DFT results

At the r²SCAN level, the (010) surface of Sc3Ru2Co (space group Cmmm) (13.3 Å film) shows a surface energy per unit area of 2.10 J m⁻².
According to HSE, the (11-20) ZnAg2La surface (space group #166) (11.4 Å film) (remark: doubtful: it includes the strain energy of another functional's geometry) has a surface energy per unit area of 0.92 J m⁻².
According to AM05, the (11-20) VScO3 surface (space group #148) (10.3 Å film) (remark: doubtful: it includes the strain energy of another functional's geometry) has a surface energy per unit area of 1.39 J m⁻².
At the DFT-LDA level, the (11-20) ZnKP surface (space group #194) (4.0 Å film) shows a surface energy per unit area of 0.66 J m⁻².
At the SG4 level, the (100) surface of SrAuP (space group I41md) (4.3 Å film) (remark: doubtful: it includes the strain energy of another functional's geometry) shows a surface energy per unit area of 0.85 J m⁻².
According to BEEF-vdW, the (010) CdCu2GeSSe3 surface (space group #8) (8.0 Å film) (remark: doubtful: it includes the strain energy of another functional's geometry) has a surface energy per unit area of 0.44 J m⁻².
At the r²SCAN level, the (010) PtBa2As2 surface (space group #12) (8.5 Å film) shows a surface energy per unit area of 0.75 J m⁻².
At the optB88-vdW level, the (100) surface of Ti2CuH2 (space group I4/mmm) (9.3 Å film) (remark: doubtful: it includes the strain energy of another functional's geometry) shows a surface energy per unit area of 1.93 J m⁻².
At the r²SCAN+SOC level, the (110) W2NbGe2Si4 surface (space group #107) (9.2 Å film) (remark: doubtful: it includes the strain energy of another functional's geometry) shows a surface energy per unit area of 2.10 J m⁻².
According to r²SCAN, the (11-20) Mo3V2Nb4 surface (space group #164) (6.7 Å film) has a surface energy per unit area of 2.65 J m⁻².
According to r²SCAN, the (110) SnPb4SSe4 surface (space group #87) (13.5 Å film) has a surface energy per unit area of 0.29 J m⁻².
According to PET-OMat-S (machine-learned potential), the (010) Zr2Hf4CN5 surface (space group #12) (9.6 Å film) has a surface energy per unit area of 2.31 J m⁻².
According to GGA-PBEsol, the (001) IrScY surface (space group #62) (8.6 Å film) has a surface energy per unit area of 1.21 J m⁻².
According to GAM, the (110) surface of Co2PdAl3 (space group P4/mmm) (5.9 Å film) (remark: doubtful: it includes the strain energy of another functional's geometry) has a surface energy per unit area of 2.35 J m⁻².
According to SevenNet-l3i5 (machine-learned potential), the (100) SnBa4F10 surface (space group #87) (9.6 Å film) has a surface energy per unit area of 0.63 J m⁻².
At the r²SCAN+SOC level, the (10-10) Sn3Pd2PtY3 surface (space group #189) (12.9 Å film) (remark: doubtful: it includes the strain energy of another functional's geometry) shows a surface energy per unit area of 1.34 J m⁻².